{"compound": "fluorinated TiO₂ anatase (001) with on-top F at 4.7 per nm²", "system": "etch step HCl(g) → Cl (on 1 Ti) + H (on 1 O), with the surface's Ti-F formed (HCl splitting its H-Cl bond, starting over Ti and O), periodic surface cell, 1.28 nm² in area", "method": "rev-vdW-DF2//r2SCAN+rVV10", "remark": "not checked against measurements", "energy of adsorption before the reaction step (negative if bound) [eV]": -0.17, "reaction energy from the separated reactants to the product [eV]": -0.43}
{"compound": "(-111) surface of monoclinic ZrO₂, hydroxylated with 4.5 bridging OH per nm²", "system": "reaction O-H* + AlMe2(OiPr) → O-AlMe(OiPr)* + CH4 (first ligand exchange), simulation box cross-sectional area: 1.33 nm2", "method": "HSE06-D3(BJ)//r2SCAN+rVV10", "remark": "not checked against measurements; includes a rearrangement of the surface", "energy change on reactant adsorption (adsorbed minus separated) [eV]": -3.40}
{"compound": "bare Si(100)-p(2×2) with buckled dimers", "system": "reaction H2O → OH* + H* (dissociative adsorption), simulation box cross-sectional area: 1.18 nm2", "method": "rev-vdW-DF2//r2SCAN+rVV10", "remark": "not checked against measurements", "energy change on reactant adsorption (adsorbed minus separated) [eV]": -0.81, "reaction energy referenced to the separated reactants, for the most favorable site found [eV]": -2.42}
{"compound": "OH/NH-terminated β-Si₃N₄(0001) (6.0 OH/nm², 6.0 NH/nm²)", "system": "etch step (*N)2(*NH)SiF + HF(g) → (*N)(*NH)SiF2 + *NH (HF breaking the Si-N back bond (to *N)), simulation box with 1.50 nm² in-plane area", "method": "rev-vdW-DF2//r2SCAN+rVV10", "remark": "not checked against measurements; the surface is metastable, as it has a lower form", "energy change on adsorption of the intact reactant (negative if bound) [eV]": -0.58}